Calculated properties

At the TASK level, an O vacancy near the interface of SiO2 on the polar faces of 4H-SiC (model 3) (0.6 Å into the amorphous SiO2 from interface 2, the C face, (000-1), of 4H-SiC against SiO2, at a site bonded to 1 C + 1 Si) (remark: one site in one model; shallow levels aren't counted) shows a thermodynamically stable charge state over the entire 4H-SiC band gap of 0.00 e.